DFT results

compound, space group, system, method, result
rhombohedral BiSbSe₃, "R3m, no. 160", -, PBE+D3(BJ), volume 27.2 Å³ per atom
chalcopyrite ZnSiP2, I-42d, "(110) surface, 17.2 Å film", PW91, CBM depth below vacuum 4.65 eV